Ga4Al3P2As5 in Cm | vdW-DF2 | calculated widest gap near the Fermi level 1.161 eV | calculated gap between filled and empty levels 1.161 eV
hexagonal CoSiTi in P-62m, manganese on the silicon site (Mn_Si) (next to 6 Co and 3 Ti), 1 in every 9 substituted | HSE06 hybrid DFT | density of states within about 0.4 eV of the Fermi level 0.371 states/eV per atom | spin polarisation near the Fermi level 3.31 % | net spin moment of the cell 11.34 μB | largest spin moment on one atom 3.389 μB
Heusler Co2MnGa in Fm-3m, (110) surface, 8.0 Å film | DFT (PBEsol) | mean distance to the nearest neighbour 2.401 Å | distance between the film's outermost nuclei 6.311 Å | shortest distance between two atoms 2.348 Å
Mn2CoZn in F-43m | MACE-MPA-0 (machine-learned potential) | shear modulus (Hill average) 50.60 GPa | Young's modulus (Hill average) 134.9 GPa | elastic constant C11 147.6 GPa | elastic constant C12 127.8 GPa | elastic constant C44 125.2 GPa | Poisson's ratio (Hill average) 0.333
monoclinic BrHK2O in P21/m, (100)-oriented surface, thickness t = 12.6 Å | DFT (PBEsol) | electron affinity 1.09 eV
tetragonal Au6Mg in P4/mmm, lithium on the gold site (Li_Au) (8-fold site), 1 in every 24 substituted | SCAN+rVV10 (remark: doubtful: it includes the strain energy of another functional's geometry) | substitution energy -1.04 eV
KCaBrI2 in P21/m | BLYP (remark: doubtful: it includes the strain energy of another functional's geometry) | formation energy -1.81 eV per atom
orthorhombic NbRu2Ta3W2 in Pmm2, neutral antisite niobium on the tungsten sublattice (Nb_W), supercell of 32 atoms | DFT (PBEsol) | density of states within about 0.4 eV of the Fermi level 0.576 states/eV per atom